GGA-PBEsol predicts that Ni at the grain boundary of a Σ7 (321)[-111] symmetric tilt bicrystal of bcc W (1.06 solute atoms/nm²) (remark: the same calculation in r2SCAN missed its lab check) has an energy change on moving the solute from its most stable bulk W site to the most stable segregation site (negative if bound) of -1.36 eV.